At the RPBE//r2SCAN+rVV10 level, an inhibitor layer of 1,3-diisopropylimidazol-2-ylidene (bound by IiPr → C9H15N2* + ½ H2) on clean (110) facet of Mo (1.54 nm² periodic slab model) (remark: r2SCAN+rVV10 missed its lab check on layers' densities and losses) shows a saturation coverage (until sites run out or further molecules gain over 2.0 eV less than the first) of 1.3 molecules per nm².

According to HSE06 ΔSCF on r2SCAN+rVV10 geometries, a Cl atom (in Cl2HSi; bonded to Si, and to Zr of the surface) of reacted SiHCl3 (split into Cl2HSi (on O and Zr) and Cl (on Zr)) on hydroxylated monoclinic ZrO2(-111) surface (4.5 bridging OH/nm²) (θ = 0.75 nm⁻²) (remark: its lab check passed, but had no case like this; other products may be lower) has a core-level Cl 2p3/2 binding energy (from the vacuum level of the adsorbate-free surface, calibrated to one measured line) of 203.82 eV.

At the DFT-r2SCAN level, an Ru atom dissolved interstitially in amorphous SiOCN with 11% H content (net charge -1, mean of per-cell minimum-energy sites) (remark: the glass is a bond-switching model) shows a Bader charge of Ru of -0.20 e and a net spin moment of 1 μB.

According to CCSD(T)//PBE0-D3(BJ), the gas-phase reaction VCp2 + NH3 → VCp(NH2) + CpH (remark: not checked against measurements; the saddle lies below the separated products; the barrier from the reactants' complex may be much higher) has an activation enthalpy at 298 K (one step, from separated reactants) of 165.6 kJ/mol.

At the r2SCAN ΔSCF on r2SCAN+rVV10 geometries level, a surface Si atom (bonded to H and 2 Si, and to O of the adsorbate; level with the adsorbate-free surface's top heavy atom) beside reacted AlMe2(OiPr) (inserted into a surface Si-Si bond) on H-terminated Si(100)-(2×1) (one H per dimer atom) (θ = 0.85 nm⁻²) (remark: its lab check passed, but had no case like this; other products may be lower) shows a core-level Si 2p3/2 binding energy (from the vacuum level of the adsorbate-free surface, calibrated to one measured line) of 105.29 eV, a core-level Si 2p3/2 binding-energy shift (relative to the substrate's own line) of 1.44 eV, an initial-state part of the Si 2p3/2 shift (relative to the substrate's own line) of 0.91 eV and a final-state (screening) part of the Si 2p3/2 shift (relative to the substrate's own line) of 0.53 eV.

According to DD-r2SCAN, Ta(i) in monoclinic HfO2 (space group #14) (total magnetic moment 1 μB for q = 0 and 0 μB for q = -1) (remark: the host also self-traps holes; such values missed their lab check) has an emission width at 0 K (hole capture at charge -1) of 0.43 eV.

According to transition-state theory on r2SCAN+rVV10 (no better than guessing on published processes), the initial uptake of HfCl4 with no inhibitor on TiN(111), with a full layer of O in the places of the next N, and H on one O in three versus amorphous SiO2 with 4.1 OH per nm² (precursor at 10 Pa) (remark: this method missed its lab check on sticking probabilities; first steps on ideal surfaces, not a film's selectivity; one patch of a glass that a learned potential made; the slab has a lower form; this approach missed its lab check on selectivity; uptake on oxidised TiN may be too high) has a log10 of the uptake rate on oxidised TiN over that on SiO2 (150 °C) of 0.0, a log10 of the uptake rate on oxidised TiN over that on SiO2 (250 °C) of 0.0 and a log10 of the uptake rate on oxidised TiN over that on SiO2 (350 °C) of 0.0.

According to RPBE on r2SCAN geometries, Au diffusion via vacancies in TiN (space group #225) (substituting for N, as a complex with a vacant N site) (remark: not checked against measurements; activation energies built on it missed their lab check) has a migration barrier (in all three dimensions) of 3.09 eV and a top of the highest hop in which the guest moves (above the lowest guest-vacancy pair) of 2.05 eV.